Calculated properties

orthorhombic TiSi$_3$O$_8$ (#71) by DFT-PBE -> lattice constant a 5.552 Å, lattice constant b 6.081 Å, lattice constant c 6.196 Å, density 4.129 g/cm³, mean distance to the nearest neighbour 1.798 Å
rhombohedral Ga$_7$CCl$_{12}$ (#148), at 8 gigapascals by DFT-PBE -> lattice constant a 12.26 Å, lattice constant c 8.634 Å, density 4.103 g/cm³, mean distance to the nearest neighbour 2.350 Å
Mo5B6 (Cmmm), +3% biaxial strain in the (010) plane by DFT-PBEsol -> lattice constant a 3.158 Å, lattice constant b 21.80 Å, lattice constant c 3.226 Å, density 8.141 g/cm³, mean distance to the nearest neighbour 2.060 Å, shortest distance from Mo to its first shell of neighbours 2.285 Å
monoclinic Al$_9$NbTi$_2$ (#12) by DFT-r2SCAN -> lattice constant a 13.79 Å, lattice constant b 5.404 Å, lattice constant c 5.072 Å, density 3.812 g/cm³, mean distance to the nearest neighbour 2.694 Å, β of the conventional cell 96.20 °
Sn3S2Se (C2/m), +1% uniaxial strain along [001] by rev-vdW-DF2 -> lattice constant a 11.61 Å, lattice constant b 4.120 Å, lattice constant c 12.62 Å, density 5.492 g/cm³, mean distance to the nearest neighbour 2.650 Å, shortest distance from Se to its first shell of neighbours 2.742 Å
monoclinic SnCO$_4$ (#9) by DFT-PBEsol -> lattice constant a 7.964 Å, lattice constant b 4.904 Å, lattice constant c 7.717 Å, density 4.521 g/cm³, mean distance to the nearest neighbour 1.485 Å, β of the conventional cell 108.3 °
Eu2Y4Ag5Ga17 (C2/m) by PBE+U -> lattice constant a 16.21 Å, lattice constant b 4.378 Å, lattice constant c 16.35 Å, β of the conventional cell 106.4 °
trigonal InCuCo (#156) by DFT (LDA) -> lattice constant a 4.194 Å, lattice constant c 5.204 Å, density 9.943 g/cm³, mean distance to the nearest neighbour 2.535 Å, shortest distance from Co to its first shell of neighbours 2.542 Å, longest distance from Co to its first shell of neighbours 3.012 Å
V4CdO8 (C2/m) by PBE+U -> lattice constant a 10.51 Å, lattice constant b 5.923 Å, lattice constant c 6.568 Å, β of the conventional cell 122.7 °
hexagonal PtWS$_4$ (#187) by PBE+D3(BJ) -> lattice constant a 3.245 Å, lattice constant c 11.87 Å, density 7.775 g/cm³, mean distance to the nearest neighbour 2.421 Å, shortest distance from W to its first shell of neighbours 2.428 Å, longest distance from W to its first shell of neighbours 2.428 Å
orthorhombic AlNiTi (#38), +2% [010] uniaxial strain by DFT (LDA) -> lattice constant a 7.774 Å, lattice constant b 5.026 Å, lattice constant c 8.222 Å, density 5.523 g/cm³, mean distance to the nearest neighbour 2.446 Å, shortest distance from Ni to its first shell of neighbours 2.337 Å
orthorhombic Fe$_4$O$_3$F$_5$ (#38), -1.5% [010] uniaxial strain by DFT-PBE -> lattice constant a 6.090 Å, lattice constant b 6.983 Å, lattice constant c 6.386 Å, density 4.480 g/cm³, mean distance to the nearest neighbour 1.951 Å, shortest distance from F to its first shell of neighbours 2.024 Å
cubic TiPb$_2$AsO$_6$ (#225), at 4 gigapascals by DFT-r2SCAN -> lattice constant a 7.831 Å, density 8.757 g/cm³, mean distance to the nearest neighbour 2.115 Å, mean distance from the As site to its 6 nearest neighbours 1.950 Å
triclinic NbVScO$_6$ (#2) by PBE+U -> lattice constant a 5.004 Å, lattice constant b 5.367 Å, lattice constant c 7.699 Å
Zr$_2$SSe$_2$Te, 2D form by DFT-PBE -> lattice constant a 3.796 Å, lattice constant b 6.587 Å, mean distance to the nearest neighbour 2.663 Å, height between the outermost atoms 3.492 Å
cubic Ag$_7$Nb (#229) by DFT-PBE -> lattice constant a 6.602 Å, density 9.788 g/cm³, mean distance to the nearest neighbour 2.859 Å
Sn4ZnSe5 (I4/mmm), at 2 GPa by DFT-r2SCAN -> lattice constant a 4.177 Å, lattice constant c 29.09 Å, density 6.118 g/cm³, mean distance to the nearest neighbour 2.684 Å, shortest distance from Se to its first shell of neighbours 2.490 Å, longest distance from Se to its first shell of neighbours 3.196 Å
tetragonal SnSi$_4$Ge$_5$ (#82), +0.8% [001] uniaxial strain by DFT-r2SCAN -> lattice constant a 8.910 Å, lattice constant c 5.701 Å, density 4.360 g/cm³, mean distance to the nearest neighbour 2.426 Å, shortest distance from Si to its first shell of neighbours 2.401 Å, longest distance from Si to its first shell of neighbours 2.425 Å
NaLiMn2O4 (P2), -1% uniaxial strain along [001] by DFT-PBEsol -> lattice constant a 2.817 Å, lattice constant b 5.993 Å, lattice constant c 4.685 Å, density 4.279 g/cm³, mean distance to the nearest neighbour 1.975 Å, shortest distance from O to its first shell of neighbours 1.876 Å
orthorhombic WNbO$_4$ (#65), (001)-plane biaxial strain: +1.2% by DFT-PBEsol -> lattice constant a 7.072 Å, lattice constant b 7.124 Å, lattice constant c 2.741 Å, density 8.195 g/cm³, mean distance to the nearest neighbour 2.008 Å, shortest distance from W to its first shell of neighbours 1.971 Å
monoclinic W$_2$ZnCdO$_8$ (#3) by DFT (LDA) -> lattice constant a 4.782 Å, lattice constant b 5.769 Å, lattice constant c 4.970 Å, density 8.157 g/cm³, mean distance to the nearest neighbour 1.886 Å, β of the conventional cell 90.90 °
monoclinic TiZrPbCaO$_6$ (#6) by DFT-PBEsol -> lattice constant a 4.339 Å, lattice constant b 3.917 Å, lattice constant c 7.851 Å, density 6.003 g/cm³, mean distance to the nearest neighbour 2.008 Å, β of the conventional cell 90.27 °
hexagonal Pd$_6$GeSi$_2$ (#174), at 9 gigapascals by DFT-PBEsol -> lattice constant a 6.483 Å, lattice constant c 3.358 Å, density 10.43 g/cm³, mean distance to the nearest neighbour 2.445 Å
tetragonal TiNbSn$_2$O$_6$ (#107), (001)-plane biaxial strain: -1.5% by DFT-PBEsol -> lattice constant a 5.507 Å, lattice constant c 8.509 Å, density 6.102 g/cm³, mean distance to the nearest neighbour 1.991 Å, shortest distance from O to its first shell of neighbours 1.779 Å, longest distance from O to its first shell of neighbours 2.015 Å
cubic AuYNa$_2$Cl$_6$ (#225) by DFT-PBE -> lattice constant a 10.65 Å, density 2.993 g/cm³, mean distance to the nearest neighbour 2.854 Å
rutile iridium oxide, (001)-plane biaxial strain: -0.75% by DFT-PBEsol -> lattice constant a 4.451 Å, lattice constant c 3.180 Å, density 11.82 g/cm³, mean distance to the nearest neighbour 1.950 Å, shortest distance from Ir to its first shell of neighbours 1.950 Å, longest distance from Ir to its first shell of neighbours 1.991 Å [experiment: unstrained IrO2 (P42/mnm): density = 11.7 g/cm³; unstrained IrO2 (rutile, P42/mnm): a = 4.49, c = 3.14 Å]
hexagonal Sc$_2$MgC$_2$ (#187), (0001)-plane biaxial strain: +0.5% by DFT-PBE -> lattice constant a 3.664 Å, lattice constant c 6.829 Å, density 2.891 g/cm³, mean distance to the nearest neighbour 2.204 Å, shortest distance from Sc to its first shell of neighbours 2.167 Å, longest distance from Sc to its first shell of neighbours 2.496 Å
orthorhombic Au$_4$V$_6$K (#70) by DFT-PBE -> lattice constant a 7.859 Å, lattice constant b 9.712 Å, lattice constant c 21.62 Å
trigonal Mo$_3$W$_2$HfN$_6$ (#164) by DFT-PBEsol -> lattice constant a 2.860 Å, lattice constant c 17.15 Å, density 12.55 g/cm³, mean distance to the nearest neighbour 2.170 Å, shortest distance from Mo to its first shell of neighbours 2.158 Å, longest distance from Mo to its first shell of neighbours 2.195 Å
Sr2MnS3O9 (P-1) by PBE+U -> lattice constant a 7.596 Å, lattice constant b 7.761 Å, lattice constant c 8.705 Å
monoclinic Pt$_4$GeSi$_3$ (#6), -1.2% [100] uniaxial strain by DFT-PBEsol -> lattice constant a 5.562 Å, lattice constant b 3.641 Å, lattice constant c 5.990 Å, density 12.83 g/cm³, mean distance to the nearest neighbour 2.426 Å, shortest distance from Ge to its first shell of neighbours 2.497 Å
Ge4STe3 (Pm) by rev-vdW-DF2 -> lattice constant a 4.309 Å, lattice constant b 4.116 Å, lattice constant c 11.91 Å, density 5.557 g/cm³, mean distance to the nearest neighbour 2.717 Å, β of the conventional cell 93.73 °